First-principles data

## Y₃Mg₃CuAgAl in No. 174
r²SCAN results
ΔHf: -0.3 eV/atom

## PdCl₅ in No. 2
r2SCAN+rVV10 results
ΔHf: -0.5 eV/atom

## Y₄ZnSeS₂ in No. 10
r²SCAN results
ΔHf: -1.7 eV/atom

## BaRuZn₃ in No. 221
r²SCAN results
ΔHf: -0.2 eV/atom